| Compound | Space group | Method | Result |
|---|---|---|---|
| HO2PdSr2(110) slab | Immm | r2SCAN+rVV10 | valence band maximum below the vacuum level 2.69 eV |
| Mo3Na2S4 | P-1 | DFT-HSE06 | calculated smallest direct gap 2.22 eV; calculated Eg (with SOC) 2.07 eV |
| InGa2AsSe3 | Pmm2 | r2SCAN+rVV10 | B0 41 GPa |
| Hf26N35 | C2/m | DFT-r2SCAN | magnetic moment per atom 0.00 μB/atom |
| BaPbHfTiO6 | R3m | DFT-r2SCAN | shear modulus μ 77 GPa; Young's modulus E 195 GPa |
| AgBeGaTe3 | Cc | r2SCAN+rVV10 | formation energy with respect to competing phases 22 meV/atom; atomisation energy per atom 3.27 eV atom⁻¹ |
| RbTi4GeO2Te2 | P4/mmm | DFT-r2SCAN | B0 69 GPa |
| Pt2Nb7N6 | R3m | DFT-r2SCAN | E_form -1.15 eV atom⁻¹ |